First-principles data

Formula	Space group	Functional	Remark	Result
CoCr4Sn3P8O32	Cm, #8	r2SCAN+U	the magnetic order is undecided	net spin moment 0.2 μ_B/atom
ZnAl4	R-3m	r²SCAN	-	average vacancy-set energy 0.73 eV
Sn4Au2Pt (2 0 -1) surface	C2/m, #12	RPBE	-	specific surface energy 0.4 J/m2
MoLa7Rb24Sb16O48	P-3m1, #164	r²SCAN	-	volume 21 Å³/atom
In2Sc6O	Fm-3m, #225	r2SCAN+rVV10	-	density 4.78 g/cc; energy relative to competing phases 25 meV atom⁻¹; E_coh 4.78 eV/atom; total DOS at the Fermi energy 0.72 per eV per atom
VMnO4	C2/c, #15	r2SCAN+U	-	formation energy from the elements -2.2 eV/atom
MnBi2Se4	C2/m, #12	r2SCAN+rVV10	-	net spin moment 0.0 μ_B/atom
Be15CrSi16As32	I-4, #82	r²SCAN	-	B_0 83 GPa